Calculations on the reaction RhO(cod)* → Rh(cod)* + O* on Rh(211) (cod: 1,5-cyclooctadiene) with optB88-vdW//rev-vdW-DF2 (remark: this method puts whole depositions too far uphill) yield a reaction energy relative to isolated adsorbed species, without coadsorbate interactions of -0.38 eV.
Calculations on the reaction [C2H5S]* + Ru(tmm)(CO)3 → [C2H5S]Ru(tmm)(CO)2* + CO (Ru(tmm)(CO)3 = tricarbonyl(trimethylenemethane)ruthenium) at a full inhibitor layer of ethanethiol (bound by EtSH → C2H5S* + ½ H2; 6.1 per nm²), less one molecule per cell, on clean Cu(111) (supercell area of 1.48 nm²) with optB88-vdW//r2SCAN+rVV10 (remark: not checked against measurements) yield an energy change of reaction from isolated reactants to adsorbed products of 0.83 eV and an overall reaction energy, separated reactants to separated products of 0.93 eV.
Calculations on the reaction SiI2* → SiI* + I* on Si-terminated IrSi(011) (axes b < a < c) with RPBE//rev-vdW-DF2 (remark: not checked against measurements; an adsorbate has partly split) yield a reaction energy relative to isolated adsorbed species, without coadsorbate interactions of -0.01 eV.
Calculations on the reaction [C4H9S]* + HfCl4 → Cl* + [C4H9S]HfCl3 at a full inhibitor layer of butanethiol (bound by BuSH + OH* → C4H9S* + H2O; 3.1 per nm²) on amorphous Ta2O5 with 4.7 OH per nm² (1.27 nm² cell) with rev-vdW-DF2//r2SCAN+rVV10 (remark: not checked against measurements; in the adsorbed product the ligand only bridges to the surface; one patch of a glass that a learned potential made; the slab has a lower form) yield an energy change of reaction from isolated reactants to adsorbed products of -0.69 eV.
Calculations on the surface step CHCHCH2O* + O* → CCHCH2O* + OH* on the (0001) face of cobalt with RPBE//rev-vdW-DF2 (remark: not checked against measurements) yield a reaction energy relative to isolated adsorbed species, without coadsorbate interactions of 0.02 eV.
Calculations on the reaction Ta(N(CH3)2)3(NH3)* → Ta(HN(CH3)2)(N(CH3)2)2(NH2)* on N-terminated ε-TaN(10-11) with r2SCAN+rVV10//rev-vdW-DF2 (remark: this method puts whole depositions too far uphill) yield a reaction energy relative to isolated adsorbed species, without coadsorbate interactions of -0.31 eV.
Calculations on the reaction toluidine → C7H8N* + H* (by C-H scission, on the surface's metal atoms; toluidine = p-toluidine) on clean (100)-oriented TiN surface (supercell area of 1.16 nm²) with RPBE//r2SCAN+rVV10 (remark: not checked against measurements) yield a ΔEr for forming the adsorbed products from the non-interacting reactants, with the surface annealed of 1.20 eV.
Calculations on SiH3N(C(CH3)(NCH3))(CH3)* → Me-amd* + SiH3* on the Si-terminated CoSi2(111) surface (Me-amd: N,N'-dimethylacetamidinate) with r2SCAN+rVV10//rev-vdW-DF2 (remark: not checked against measurements) yield a reaction energy relative to isolated adsorbed species, without coadsorbate interactions of -1.31 eV.
With r2SCAN+rVV10//rev-vdW-DF2, we obtain for the reaction SiF* + H* → HF* + Si* on Si-terminated C49-TiSi2(021) (axes a < c < b) (remark: not checked against measurements) a reaction energy relative to isolated adsorbed species, without coadsorbate interactions of 1.92 eV.
Calculations on the reaction Si-O + HF → Si-F + H-O of one molecule with one Si-O bond in Al2SiO5 with an amorphous structure (minimum over the sampled bonds of this type) with r2SCAN on r2SCAN+rVV10 geometries (remark: the same calculation in r2SCAN+rVV10 missed its lab check on reaction energies; a learned potential made the glass; the search is unsure in glasses with a metal) yield a ΔE_rxn (vs. free molecule + empty glass, negative = favourable) of -1.03 eV.
Calculations on the reaction SiH3(NSi2H6) → SiH3* + NSi2H6* on clean W(110) (supercell area of 1.13 nm²) with rev-vdW-DF2//r2SCAN+rVV10 (remark: not checked against measurements; other bonds change too) yield an energy change of reaction from isolated reactants to adsorbed products of -5.55 eV.
Calculations on the elementary step Mo(NH)Cl3* → Mo(HCl)NCl2* on β-Mo2N(001) with Mo/N termination with RPBE//rev-vdW-DF2 (remark: this method puts whole depositions too far uphill; the program warned about an electronic state; a bond is so stretched that an adsorbate may be little more than its pieces) yield a reaction energy relative to isolated adsorbed species, without coadsorbate interactions of 1.95 eV.